Computed values

When the (11-20) face of rhombohedral AuSn2Sb (No. 160) (film thickness 6.2 Å) is calculated with DFT-r2SCAN (remark: doubtful), the density of states within about 0.2 eV of the Fermi level is 0.392 states/eV per atom.

When a sheet of MoReS4 (Pm) (1 layer) is calculated with r2SCAN+D3(BJ), the electron affinity is 4.43 eV.

When the (110) face of tetragonal magnesium boron nitride (No. 123) (film thickness 4.4 Å) is calculated with DFT-r2SCAN, the calculated band gap is 1.36 eV.

We ran DFT (LDA) on tetragonal In3BiTe4 (No. 139) and found that its density of states within about 0.4 eV of the Fermi level is 0.484 states/eV per atom.